Computed values

Calculations on the band of the Si-Cl stretch of Cl bonded to Si (one mode per cell) at the reacting site after the step AsCl3(g) → AsCl2* + Cl* (at the two atoms of one dimer (bare Si and bare Si)) on otherwise Cl-terminated Si(001)-2×1 (2.4 nm² cell) with PBEsol (remark: the product may have lower forms) yield a mean bond distance of the stretching bonds of 2.061 Å. Calculations on the band of the O-H stretch of OH bonded to two Hf (one mode per cell) at the reacting site before the step O-H* + O-HfCl3* → (O)2HfCl2* + HCl (earlier: HfCl4 binds at O-H and loses Cl as HCl) on hydroxylated (-111)-oriented monoclinic HfO2 surface with 2.3 × 10¹⁴ terminal and 2.3 × 10¹⁴ bridging OH per cm² (1.3 nm² cell) with r2SCAN+rVV10 yield a mean bond distance of the stretching bonds of 0.962 Å and a Cartesian IFC between the bonded atoms in the bond direction of 48.8 eV/Å². With rev-vdW-DF2, we obtain for the band of the Mo-F stretch of F bonded to Mo (mixed with the bend of OH bonded to two Al; the higher in wavenumber of 2 such; one mode per cell) at the reacting site after the step O-H* + MoF6 → O-MoF5* + HF on hydroxylated (0001) surface of α-Al2O3 at a bridging OH coverage of 15.3 nm⁻² (1.4 nm² cell) (remark: the product may have lower forms) a mean bond distance of the stretching bonds of 1.881 Å. Calculations on the band of the O-H stretch of weakly hydrogen-bonded OH bonded to Si (the higher in wavenumber of 2 such; 2 modes per cell) at the reacting site before the step O-HfCl3* + N2H4 → O-HfCl2(NHNH2)* + HCl (earlier: HfCl4 binds at O-H and loses Cl as HCl) on α-cristobalite SiO2(101) surface with 4.9 single silanol groups per nm² (1.6 nm² cell) with PBEsol yield a mean bond distance of the stretching bonds of 0.978 Å. Calculations on the band of the N-H stretch of NH bonded to C and two Cu (one mode per cell) at the reacting site after the step aniline → NHPh* + H* (aniline dissociates at a bond to H) on pristine Cu(111) (0.9 nm² cell) with PBEsol (remark: the product may have lower forms) yield a mean bond distance of the stretching bonds of 1.026 Å. Calculations on the band of the N-H stretch of weakly hydrogen-bonded NH bonded to two Si (mixed with the antisymmetric N-H stretch of NH2 bonded to Hf and Si; one mode per cell) at the reacting site after the step N-H* + Hf(NMe2)4 → N-Hf(NMe2)3* + HNMe2 on β-Si3N4(0001) with 6.0 NH2 and 6.0 NH per nm² (1.5 nm² cell) with rev-vdW-DF2 (remark: the product may have lower forms) yield a mean bond distance of the stretching bonds of 1.022 Å. With r2SCAN+rVV10, we obtain for the band of the symmetric Si-C stretch of CH3 bonded to Si (one mode per cell) at the reacting site after the step O-H* + SiMe3(NMe2) → O-SiMe3* + HNMe2 on hydroxylated bixbyite In2O3(111), with 3.4 bridging OH per nm² (1.8 nm² cell) (remark: the product may have lower forms) a mean bond distance of the stretching bonds of 1.873 Å. With rev-vdW-DF2, we obtain for the band of the Hf-N stretch of N bonded to two C and Hf (mixed with the rock of CH3 bonded to N; skeletal bend at N bonded to two C and Hf; the 2nd highest in wavenumber of 3 such; one mode per cell) at the reacting site after the step O-H* + Hf(NEtMe)4 → O-Hf(NEtMe)3* + HNEtMe on Ge(100)-(2×1) surface made up of H–Ge–Ge–OH dimers with all OH groups on one side of the row (1.3 nm² cell) (remark: the product may have lower forms) a mean bond distance of the stretching bonds of 2.060 Å. With PBEsol, we obtain for the band of the C-H stretch of CH bonded to three Si (2 modes per cell) at the reacting site before the step H* + H* → H2(g) (at two neighbouring atoms of a step's edge (C-H and C-H); with very narrow terraces) on hydrogen-terminated 4H-SiC(0001) surface with bilayer-high steps (2.6 nm² cell) a mean bond distance of the stretching bonds of 1.110 Å. Calculations on the band of the C-C stretch of CH3 bonded to C (mixed with the rock of CH3 bonded to C; one mode per cell) at the reacting site after the step N-H* + Hf(NEtMe)4 → N-Hf(NEtMe)3* + HNEtMe on AlN(10-10), with one NH2 on each top Al and one H on each top N (0.9 nm² cell) with r2SCAN+rVV10 (remark: the product may have lower forms) yield a mean bond distance of the stretching bonds of 1.528 Å. With PBEsol, we obtain for the band of the N-H stretch of NH bonded to two Si (2 modes per cell) on a-Si2N2O with 1.7 NH2, 3.4 OH and 3.4 NH surface sites per nm² (1.2 nm² cell) (remark: one small patch, and a learned potential made the glass) a mean bond distance of the stretching bonds of 1.025 Å. Calculations on the band of the symmetric Mo-O stretch of O bonded to Mo and Ru (one mode per cell) at the reacting site after the step MoO2Cl2 → MoO2Cl* + Cl* on pristine Ru(0001) (1.0 nm² cell) with rev-vdW-DF2 (remark: the product may have lower forms) yield a mean bond distance of the stretching bonds of 1.789 Å. Calculations on the band of the Si-H stretch of SiH bonded to two Cl and Si (one mode per cell) at the reacting site after the step SiH2Cl2(g) → SiHCl2* + H* (at the two atoms of one dimer (bare Si and bare Si)) on clean Si0.25Ge0.75(001)-2×1 (2.5 nm² cell) with PBEsol (remark: the product may have lower forms) yield a mean bond distance of the stretching bonds of 1.496 Å.